{"formula": "orthorhombic Y₂Se₃", "sg": "Fddd, No. 70", "xc": "PBEsol", "energy of formation [eV/atom]": -1.91}
{"formula": "Zr6Al2InN3", "sg": "Cmcm", "xc": "HSE06", "remark": "doubtful: it includes the strain energy of another functional's geometry", "energy of formation [eV/atom]": -1.22}
{"formula": "orthorhombic GeSe₂", "sg": "Fdd2, No. 43", "xc": "MACE-MPA-0 (machine-learned potential)", "elastic constant C44 [GPa]": 17.08, "Poisson's ratio (Hill average)": 0.245, "longitudinal speed of sound in a polycrystal [km/s]": 2.729, "transverse speed of sound in a polycrystal [km/s]": 1.585, "elastic Debye temperature [K]": 170.8}
{"formula": "orthorhombic ordered In₀.₅Ga₀.₅Sb", "sg": "C222, No. 21", "case": "Hg-for-In substitution, 1 out of 8", "xc": "r²SCAN", "lattice constant a [Å]": 3.231, "lattice constant b [Å]": 7.884, "lattice constant c [Å]": 8.012, "mean distance from the doped site to its 6 nearest neighbours [Å]": 3.077, "change in volume per atom [%]": -0.294}
{"formula": "tetragonal Sr₃SiO₅", "sg": "P4/ncc, No. 130", "case": "Ag-for-Sr substitution (6-fold site), 1 out of 12", "xc": "PBEsol", "net spin moment of the cell [μB]": 1, "largest spin moment on one atom [μB]": 0.332}
{"formula": "tetragonal BaCa₂LaNi", "sg": "P4/mmm, No. 123", "case": "neutral Ni vacancy defect, simulation box of 30 atoms", "xc": "r²SCAN", "density of states within about 0.4 eV of the Fermi level [states/eV per atom]": 0.940}
{"formula": "Mg3Se2Te", "sg": "Cc", "xc": "r²SCAN", "volume [Å³/atom]": 28.6}
{"formula": "cubic Mn₃CoSi(001) surface", "sg": "P2₁3, No. 198", "case": "t_film = 11.9 Å", "xc": "PBEsol", "remark": "doubtful: the cells may be in different spin or electronic states, so their differences needn't come from the stated change", "density of states within about 0.2 eV of the Fermi level [states/eV per atom]": 1.058, "spin polarisation near the Fermi level [%]": 6.25}
{"formula": "Mo2SSe2Te", "sg": "P3m1", "xc": "DD-RSH-CAM", "calculated widest gap near the Fermi level [eV]": 0.884, "calculated gap between filled and empty levels [eV]": 0.884}
{"formula": "monoclinic Ta₂WS₅Se", "sg": "Cm, No. 8", "case": "two-dimensional crystal, 1-layer", "xc": "r²SCAN-L", "remark": "doubtful: it includes the strain energy of another functional's geometry", "energy of formation [eV/atom]": -1.01}
{"formula": "monoclinic La₃Y₅Bi₄As₂Te₂", "sg": "Cm, No. 8", "xc": "MACE-MPA-0 (machine-learned potential)", "energy of formation [eV/atom]": -1.22}
{"formula": "orthorhombic ordered Mg₃Si₁.₅Ge₀.₅", "sg": "Amm2, No. 38", "xc": "r²SCAN", "density [g/cm³]": 2.624, "mean distance to the nearest neighbour [Å]": 2.617, "lattice constant a [Å]": 4.048, "lattice constant b [Å]": 9.716, "lattice constant c [Å]": 9.742, "mean distance from Si to its nearest neighbour [Å]": 2.357}
{"formula": "trigonal ordered ZrSe₀.₅Te₁.₅", "sg": "P-3m1, No. 164", "case": "two-dimensional crystal, 1-layer", "xc": "r²SCAN+D3(BJ)", "density of states within about 0.2 eV of the Fermi level [states/eV per atom]": 0.145}
{"formula": "trigonal ordered PtS₀.₂SeTe₀.₈", "sg": "P3m1, No. 156", "xc": "r²SCAN+D3(BJ)", "lattice constant a [Å]": 3.847, "lattice constant c [Å]": 25.86}
{"formula": "hexagonal Ti₅Pt₃", "sg": "P6₃/mcm, No. 193", "case": "neutral Ti vacancy defect (15-fold site), simulation box of 32 atoms", "xc": "r²SCAN", "mean outward shift of the defect site's first shell of neighbours [Å]": -0.011, "largest shift of a host atom [Å]": 0.086}
{"formula": "Y2Hf4C3N3", "sg": "P2/m", "xc": "HSE06", "remark": "doubtful: it includes the strain energy of another functional's geometry", "energy of formation [eV/atom]": -1.45}
{"formula": "Hf2Nb2TiC5", "sg": "R3m", "xc": "r²SCAN", "lattice constant a [Å]": 3.193, "lattice constant c [Å]": 39.07}
{"formula": "monoclinic VNiGe(001) surface", "sg": "P2₁/m, No. 11", "case": "t_film = 13.4 Å", "xc": "LDA", "density of states within about 0.2 eV of the Fermi level [states/eV per atom]": 0.802}
{"formula": "trigonal Sr₂In", "sg": "P31m, No. 157", "case": "Mg-for-In substitution (6-fold site), 1 out of 9", "xc": "OFR2", "density of states within about 0.4 eV of the Fermi level [states/eV per atom]": 0.955}
{"formula": "rhombohedral Zr₃V₂C₅", "sg": "R-3m, No. 166", "case": "neutral Zr vacancy defect (site 1 of 2), 40-atom host supercell, chemical potentials taken from the elemental phases", "xc": "mBEEF", "remark": "doubtful: it includes the strain energy of another functional's geometry", "defect formation energy [eV]": 8.02}
{"formula": "Sc3GeN2", "sg": "P63/mmc", "case": "neutral N interstitial, 36-atom cell, from the pure elements", "xc": "LDA", "remark": "doubtful: it includes the strain energy of another functional's geometry", "defect formation energy [eV]": -0.81}
{"formula": "tetragonal MgZrSn", "sg": "P4/nmm, No. 129", "xc": "PBEsol", "energy of formation [eV/atom]": -0.37}
{"formula": "monoclinic Sc₄FeTe(001) surface", "sg": "C2/c, No. 15", "case": "t_film = 10.1 Å", "xc": "HISS", "work function [eV]": 3.28}
{"formula": "tetragonal NaAgGaAlO₄", "sg": "I-4, No. 82", "xc": "CAM-B3LYP", "volume [Å³/atom]": 12.9}
{"formula": "monoclinic CuF₃", "sg": "C2/m, No. 12", "case": "two-dimensional crystal, 1-layer", "xc": "PBEsol+DMFT", "largest lasting moment of a d shell in the paramagnet [μB]": 1.797, "largest instantaneous moment of a d shell [μB]": 1.845}
{"formula": "tetragonal Fe₄CoSb₄", "sg": "I4/m, No. 87", "xc": "SOGGA", "remark": "doubtful: it includes the strain energy of another functional's geometry", "energy of mixing from Fe5Sb4 and Co5Sb4 in the I4/m structure [meV/atom]": 34.06}
{"formula": "trigonal PbZnS₂", "sg": "P3m1, No. 156", "case": "P-for-S substitution (site 4 of 4), 1 out of 16", "xc": "r²SCAN+rVV10", "remark": "doubtful", "net spin moment of the cell [μB]": 0.222, "largest spin moment on one atom [μB]": 0.029}
{"formula": "triclinic ordered Hf₀.₅Zr₀.₅S₀.₇₅Se₁.₂₅", "sg": "P1, No. 1", "case": "neutral Zr vacancy defect (next to 4 S and 2 Se), 24-atom host supercell, chemical potentials taken from the elemental phases", "xc": "r²SCAN+D3(BJ)", "remark": "doubtful: the cell, or its vacuum, may be too small for this result", "defect formation energy [eV]": 7.43}
{"formula": "ordered AlP₀.₆As₀.₄", "case": "(010) thin film, t_film ≈ 8 Å, surface ∥ parent {110}_cubic", "xc": "PBEsol", "ionization energy [eV]": 5.62}
{"formula": "tetragonal ordered In₀.₄Al₀.₆Sb", "sg": "I-4m2, No. 119", "case": "Ge-for-Sb substitution (site 2 of 3), 1 out of 15", "xc": "HSE06", "calculated widest gap near the Fermi level [eV]": 1.244, "calculated gap between filled and empty levels [eV]": 0.000}
{"formula": "Mn3Ga2Al", "sg": "Cmmm", "case": "(100) surface, 3.8 Å film", "xc": "HSE06", "density of states within about 0.2 eV of the Fermi level [states/eV per atom]": 0.345, "spin polarisation near the Fermi level [%]": -0.08, "largest spin moment on one atom [μB]": 4.202}
{"formula": "monoclinic ordered Hg₀.₄Zn₀.₆Se₀.₄S₀.₄Te₀.₂", "sg": "Pm, No. 6", "xc": "revPBE0", "remark": "doubtful: it includes the strain energy of another functional's geometry", "energy of mixing from Hg2Zn3Se4Te and Hg2Zn3S4Te in the R3m structure [meV/atom]": 4.155}